PBEsol+SOC gives YTe3 (space group Cmcm) a ħω_max of 20 meV. r²SCAN gives NdCuSi (space group P63/mmc) a ħω_max of 41 meV. PBEsol on HSE06 bands gives conduction-band electrons in zinc-blende CdS (space group F-43m) a ħω_max of 36 meV. r²SCAN predicts that Y4PdAl (space group F-43m) has a ħω_max of 27 meV. PBEsol on HSE06 bands predicts that conduction-band electrons in GaAl3As4 (space group P-43m) has a ħω_max of 48 meV. r²SCAN predicts that Ca2InN (space group Cmcm) has a ħω_max of 62 meV. r²SCAN predicts that La4Pd12Cu (space group Im-3m) has a ħω_max of 28 meV. r²SCAN predicts that DyAuIn (space group P-62m) has a ħω_max of 21 meV. r²SCAN predicts that La3In4Ge (space group I4/mcm) has a ħω_max of 21 meV. r²SCAN predicts that CaRh2B2 (space group Fddd) has a ħω_max of 99 meV. r²SCAN gives YNiB4 (space group I4/mmm) a ħω_max of 140 meV. r²SCAN predicts that Ti2P (space group P-62m) has a ħω_max of 64 meV. PBEsol+SOC predicts that shandite Rh3Tl2S2 has a ħω_max of 50 meV. r²SCAN predicts that HfAl4C4 (space group P-3m1) has a ħω_max of 110 meV. r²SCAN gives SrAu2 (space group Imma) a ħω_max of 18 meV. r²SCAN gives BaIrAl2 (space group Cmcm) a ħω_max of 47 meV. r²SCAN gives Ni2Zn11 (space group I-43m) a ħω_max of 31 meV. r²SCAN predicts that Ho2CdGe2 (space group P4/mbm) has a ħω_max of 31 meV. r²SCAN gives D022-TiGa3 (space group I4/mmm) a ħω_max of 36 meV. r²SCAN predicts that NbCoSi (space group Pnma) has a ħω_max of 56 meV. r²SCAN predicts that L21 Ni2HfGa has a ħω_max of 26 meV. r²SCAN gives ScRuGa3 (space group Pm-3m) a ħω_max of 36 meV. PBEsol+SOC gives ZrAuGa (space group P-6m2) a ħω_max of 31 meV. r²SCAN gives Ti3N (space group R-3c) a ħω_max of 73 meV.